DFT results

When zinc fluoride (Pa-3) is calculated with DFT-HSE06, the calculated band gap is 6.13 eV. Experimentally, ZnF2 (P42/mnm) has a band gap of 7.0 eV. When chalcopyrite GaInP2 is calculated with DD-RSH-CAM with spin-orbit coupling, the calculated excess of the least direct gap over the band gap by DD-RSH-CAM is 0.00 eV.